monoclinic hafnia, niobium–barium defect pair (Nb_Hf–Ba_Hf), charge -2, spin 1/2, about C1 symmetry, nucleus: Nb with 7 O at 1.92 to 2.38 Å, part of the defect and with the most spin; DD-PBE0 on HSE06 geometries; atomic spin population (Voronoi partitioning) 0.749 electrons
4H-silicon carbide in P63mc, #186, titanium–phosphorus defect pair (Ti_Si–P_C), 4H polytype, charge 0, spin 1/2, on the quasi-cubic site of C and the quasi-cubic site of Si, about Cs symmetry, nucleus: Si with 3 C at 1.86 to 1.87 Å and 1 P at 2.15 Å, 3.76 Å from the atom with the most spin, mean of 2 alike; PBEsol on HSE06 geometries (remark: not fully relaxed); atomic spin population (Voronoi partitioning) 0.015 electrons